Simulation summary

Within DFT-PBEsol, neutral C at an interstitial site (C_i) in SnInPt2Ba in P-1, triclinic (30-atom cell) is found to have a density of states within about 0.4 eV of the Fermi energy of 0.528 states/eV per atom. Nb14ZnSn in P4/mmm was studied in DFT-HSE06, where its density of states within about 0.4 eV of the Fermi energy equals 0.865 states/eV per atom. VBaO2H in P4/mmm, tetragonal was studied in rMS-RPBEl, where its density of states within about 0.4 eV of the Fermi energy equals 0.270 states/eV per atom, its spin polarization near the Fermi level equals 99.70 % and its largest local magnetic moment (spin contribution) equals 1.838 μ_B. In4Au8BiSb3 in Fmm2 was studied in PET-OMat-S (machine-learned potential), where its mean atomic volume equals 24.2 Å³ per atom. GaAu2Y3 in P4/mmm, tetragonal was studied in DFT-r2SCAN, where its computed band gap equals 0.00 eV. a (10-10)-oriented InAu3Sc2 surface in P-3m1, trigonal (12.3 Å film) was studied in DFT-r2SCAN, where its average nearest-neighbour interatomic distance equals 2.804 angstrom, its separation of the film's two opposite outermost atomic planes equals 10.76 angstrom and its minimum nearest-neighbour distance equals 2.715 angstrom. Within r2SCAN+rVV10, a (100)-oriented Al3AsSb2 surface in I-4m2, tetragonal (6.4 Å film) is found to have an ionization potential (IP) of 5.14 eV. Within DFT (LDA), C incorporated on the N sublattice (C_N) in Zr4N in Pm-3m, cubic (1 in 8) is found to have a density of states within about 0.4 eV of the Fermi energy of 0.895 states/eV per atom. Sb incorporated on the Ru sublattice (Sb_Ru) in Al2Ru in I4/mmm, tetragonal (1 in 9) was studied in DFT-r2SCAN (remark: doubtful), where its ΔE_sub equals 5.89 eV. Within DFT-PBEsol, the neutral Na vacancy (V_Na) (site 1 of 2) in CrScNa2Se4 in P2/m, monoclinic (32-atom cell) (remark: doubtful: the moment doesn't fit the electron count, so bands are partly filled on this k-mesh) is found to have a M_tot per cell of 11.29 μ_B and a largest local magnetic moment (spin contribution) of 2.890 μ_B. Within DFT-HSE06, a neutral Si-on-Cr antisite defect (Si_Cr) (site 2 of 2) in MnCr5Si2 in P-4m2, tetragonal (32-atom cell) is found to have a density of states within about 0.4 eV of the Fermi energy of 0.489 states/eV per atom. a (001)-oriented Sn2Ti2Sc2N surface in I4/mmm, tetragonal (7.4 Å film) was studied in r2SCAN+rVV10, where its density of states within about 0.2 eV of the Fermi energy equals 0.717 states/eV per atom.